Simulation summary

Q: What does vdW-DF-C09 give for a neutral Sn_i center in hexagonal Zr5Sn3S (space group P63/mcm, no. 193) (cell size N_atoms = 36) (remark: doubtful: the average over energy may be far from the value at the Fermi level itself, and can even change the other way)?
A: The density of states within about 0.4 eV of the Fermi energy is 0.491 states/eV per atom.